First-principles data

Formula & Symmetry & System & Functional & Remark & Result & expt. \\
\hline
1T-vanadium disulfide & - & two-dimensional (2D) nanosheet, 1 layer & LDA & - & DOS near E$_F$ (about ±0.2 eV) 0.768 states/eV per atom & - \\
Hf1 Pt1 S4 & P2/m, monoclinic & two-dimensional (2D) nanosheet, 3 layers & PBE+D3(BJ) & doubtful: the cells may differ in a second way, such as a distortion that only some of them made, so their differences needn't come from the stated change & CBM depth below vacuum 5.18 eV & - \\
rock-salt scandium nitride & Fm$\bar{3}$m, cubic & - & MS2 & - & Hill-averaged shear modulus G$_H$ 175.8 GPa; E$_{VRH}$ 415.8 GPa; elastic constant C$_{11}$ 443.4 GPa; elastic constant C$_{12}$ 106.1 GPa; elastic constant C$_{44}$ 180.7 GPa; ν (Hill average) 0.183 & - \\
Ta2O5 & Cmmm & (110) surface, 11.1 Å film & HSE06@PBE & - & CBM depth below vacuum 3.57 eV & Ta2O5 (phase not stated): electron affinity = 3.3 eV \\
Pb3 S2 Se1 & P$\bar{3}$m1, trigonal & (11$\bar{2}$0) facet, 8.4 Å film & PBE & - & E$_{vac}$ − E$_{VBM}$ 4.57 eV & - \\
O8 Pb1 Zr3 & Cmmm, orthorhombic & - & SevenNet-0+D3(BJ) (machine-learned potential) & - & Hill-averaged shear modulus G$_H$ 69.25 GPa; E$_{VRH}$ 183.9 GPa; highest Γ-point phonon frequency of the simulation cell 717.6 cm⁻¹ & - \\
Ir3 Li1 & Imm2, orthorhombic & - & LDA & - & DOS near E$_F$ (about ±0.4 eV) 0.691 states/eV per atom & - \\
zinc germanium nitride (ZnGeN$_2$) & R3m, rhombohedral & (11$\bar{2}$0) facet, 8.0 Å film & PBEsol & - & CBM depth below vacuum 5.13 eV & - \\
Cl2 P2 Ti1 Zr1 & - & Ga-for-Ti substitution (GaTi) in a sheet, 1 in 6 & r2SCAN+D3(BJ) & doubtful & E$_{vac}$ − E$_{VBM}$ 6.41 eV & - \\
Hf2ZrCN2 & P-3m1 & (10-10) surface, 11.3 Å film & r2SCAN & - & DOS near E$_F$ (about ±0.2 eV) 0.238 states/eV per atom & - \\
Ga2 In1 O6 Sc1 & P1, triclinic & - & PBEsol & - & E$_f$ -2.17 eV atom⁻¹ & - \\
alpha-GeTe & R3m & neutral Ge-on-Te antisite, under -1.5% of biaxial strain in the (0001) plane, 32-atom cell & PBEsol & - & mean radial shift ⟨Δr⟩ of the defect's first neighbours (negative if inward) -0.208 Å; displacement d$_{max}$ of the most displaced host atom 0.307 Å & - \\
B2 Nb1 Ti1 & Amm2, orthorhombic & (010) facet, 9.9 Å film & LDA & - & calculated electronic band gap 0.00 eV & - \\
beta-beryllium oxide & - & (001) facet, 4.0 Å film & PBE+D3 & doubtful: it includes the strain energy of another functional's geometry & surface energy per unit area 2.17 J m⁻² & - \\
Br1 P1 V1 & P3m1, trigonal & - & MACE-MPA-0 (machine-learned potential) & doubtful: it includes the strain energy of another functional's geometry & E$_f$ -0.41 eV atom⁻¹ & - \\
Fe7Co & Im-3m & Zn substituting for Fe (next to 8 Fe), 7.14% Zn & PBEsol & - & spin polarization near the Fermi level -2.12 %; net magnetic moment of the simulation cell (spin only) 34.15 μB; maximum site-projected spin moment 2.464 μB & - \\